According to ωB97X-D3(BJ), gaseous ZrO2⁺ (doublet, cation of: zirconium dioxide) has a shortest Zr-O distance (center to ligand) of 1.690 Å, a longest Zr-O distance (center to ligand) of 1.901 Å and a O-Zr-O angle of 100 degrees.

At the PBE0-D3(BJ) level, gaseous Zr(OMe)4(NH3) shows a shortest Zr-O distance (centre to ligand) of 1.928 Å, a longest Zr-O distance (centre to ligand) of 1.971 Å, a Zr-N distance (centre to ligand) of 2.458 Å, an intrinsic atomic orbital charge on the central Zr of 1.62 e and a Bader charge on the central Zr of 2.65 e.

According to ωB97X-D3(BJ), gaseous Zr(OMe)4(NH3)⁺ (doublet, cation of: amminetetramethoxozirconium) has a shortest Zr-O distance (center to ligand) of 1.904 Å, a longest Zr-O distance (center to ligand) of 2.302 Å, a Zr-N distance of 2.349 Å, a smallest N-Zr-O angle of 92 degrees, a largest N-Zr-O angle of 176 degrees and a smallest O-Zr-O angle of 84 degrees.